Computed values

1T-titanium ditelluride (P-3m1, #164), ultrathin sheet, 1-layer slab / r2SCAN+D3(BJ) / avg. NN distance r_NN 2.769 Å / thickness excluding van der Waals radii 3.434 Å / a-axis lattice constant 3.762 Å
SnBi (Cmce, #64), (001) surface plane, film 6.5 angstroms in thickness / PBEsol / avg. NN distance r_NN 3.022 Å / extent of the slab's atomic coordinates along the surface normal 4.387 Å / shortest interatomic contact 2.978 Å